r2SCAN gives Cu2BeSiS3Se (Cm, monoclinic) a Be-site bond length averaged over the 4 nearest neighbours of 2.182 angstrom. r2SCAN gives Mg2BeS3 (Cc, monoclinic) a Be-site bond length averaged over the 4 nearest neighbours of 2.149 angstrom.